SnGeSb4Te8 (P2/m, monoclinic), -1.5% axial strain in the [100] direction
functional: rev-vdW-DF2
longest Sb–X distance (X = first-shell neighbor): 3.226 Å
mean strain normal to the load axis: 0.508 %

ordered AlAs0.25P0.75 (P-43m, cubic)
functional: LDA
cell volume per atom: 20.5 Å^3/atom